Task: estimate the r²SCAN ΔSCF on r²SCAN+rVV10 geometries result for an F atom (in C5HF6O2; bonded to C; F-C 1.33 Å; one of 2 alike) of reacted hexafluoroacetylacetone (enol) (split into C5HF6O2 (on Hf) and H (on O)) on clean m-HfO₂(-111) (coverage 0.76 per nm²) (remark: not checked against measurements; other products may be lower).
Answer: ΔEB(F 1s) vs. F bonded to C in gas-phase Hhfac, mean of 3 alike atoms -0.51 eV, initial-state part of the F 1s shift (relative to F bonded to C in gaseous Hhfac, a mean over 3 such atoms) 0.60 eV and final-state (screening) part of the F 1s shift (relative to F bonded to C in gaseous Hhfac, a mean over 3 such atoms) -1.11 eV

Task: estimate the HSE06 ΔSCF on r²SCAN+rVV10 geometries result for an F atom (in a molecule with no bond to the surface; bonded to C; one of 8 alike) of intact adsorbed octafluorocyclobutane on amorphous Al2O3 with 7.2 OH per nm² (coverage 0.90 per nm²) (remark: not checked against measurements; one small patch, and a learned potential made the glass; the surface is metastable, as it has a lower form; a bond of the surface opens).
Answer: F 1s BE shift (reference: F attached to C in C₄F₈ vapor) -1.34 eV

Task: estimate the HSE06 ΔSCF on r²SCAN geometries result for a Mg–F defect pair (Mg(Ga)–Fᵢ) in GaN (charge 0, atom: F with 1 N at 1.51 Å and 1 Mg at 1.86 Å, part of the defect) (remark: such values missed their lab check, which had only other elements).
Answer: F 1s core-level shift with respect to F_N in the +2 charge state -0.58 eV

Q: What does PBEsol ΔSCF on r²SCAN geometries give for a B–F defect pair (BBe–FO) in wurtzite BeO (space group P6₃mc) (charge 0, atom: F with 3 Be at 1.66 to 1.72 Å, part of the defect) (remark: such values missed their lab check, which had only other elements)?
A: The F 1s core-level shift with respect to F_O in the +1 charge state is -1.05 eV.

Q: What does r²SCAN ΔSCF on r²SCAN+rVV10 geometries give for an F atom (bonded to 3 Y of the surface) of reacted MoF6 (split into F5Mo (on O and Y) and F (on Y)) on (111)-oriented bixbyite Y₂O₃ with a bare surface (coverage 0.52 per nm²) (remark: not checked against measurements; other products may be lower)?
A: The F 1s BE shift (reference: F attached to Mo in MoF₆ vapor) is -4.43 eV, the ΔBE_initial(F 1s) vs. F bonded to Mo in MoF₆(g) is -3.62 eV and the final-state contribution to the F 1s core-level shift relative to F bonded to Mo in gas-phase MoF₆ is -0.81 eV.

Task: estimate the HSE06 ΔSCF on r²SCAN+rVV10 geometries result for an F atom (in F5W; bonded to W; accepting an H bond from N) of reacted WF6 (split into F5H2NW (with NH2 from the slab, on N) and F (on Al)) on AlN(10-10) with one NH₂ on each surface Al atom and one H on each surface N atom (coverage 1.08 per nm²) (remark: not checked against measurements; other products may be lower).
Answer: F 1s BE shift (reference: F attached to W in WF₆ vapor) -3.74 eV

Task: estimate the r²SCAN ΔSCF on r²SCAN+rVV10 geometries result for an F atom (bonded to 3 La of the surface) of reacted ClF3 (split into ClF2 (on La) and F (on La)) on hydroxylated hexagonal La₂O₃(0001) surface at a coverage of 10.0 OH nm⁻² (coverage 0.83 per nm²) (remark: not checked against measurements; one of several forms of this termination; the surface is metastable, as it has a lower form; other products may be lower; a little less sure, as it converged slowly).
Answer: F 1s binding energy shift with respect to the mean F bonded to Cl in the free ClF₃ molecule (3 atoms) -5.67 eV and CLS_FS of F 1s with respect to F bonded to Cl in gaseous ClF₃, a mean over 3 such atoms -1.38 eV

Task: estimate the PBEsol ΔSCF on r²SCAN geometries result for a F–H defect pair (F(O)–Hᵢ) in hexagonal GeO₂ (charge 0, atom: F with 1 Ge at 1.75 Å, part of the defect) (remark: such values missed their lab check, which had only other elements).
Answer: F 1s core-level shift with respect to F_O in the +1 charge state -2.69 eV

Task: estimate the r²SCAN ΔSCF on r²SCAN+rVV10 geometries result for an F atom (in C4F6; bonded to C, and to Ti of the surface; F-C 1.38 Å, F-surface Ti 2.46 Å) of reacted hexafluorobutadiene (rearranged) on clean anatase-TiO₂(101) slab (coverage 0.86 per nm²) (remark: not checked against measurements; other products may be lower).
Answer: F 1s BE shift from gas-phase C₄F₆ F bonded to C with a 1.31 Å F–C bond -1.35 eV, initial-state part of the F 1s shift (relative to F bonded to C in gaseous C4F6, F-C 1.31 Å) 0.12 eV and final-state (screening) part of the F 1s shift (relative to F bonded to C in gaseous C4F6, F-C 1.31 Å) -1.47 eV

Task: estimate the PBEsol ΔSCF on r²SCAN+rVV10 geometries result for an F atom (bonded to Si of the surface) of reacted XeF2 (split into Xe (with no bond to the surface), F (on Ge and Si) and F (on Si)) on Si₀.₅Ge₀.₅(100)-(2×1) slab whose dimer atoms each carry one Cl (coverage 0.82 per nm²) (remark: not checked against measurements; one random arrangement of the alloy; other products may be lower).
Answer: F 1s BE shift (reference: F attached to Xe in XeF₂ vapor) -0.82 eV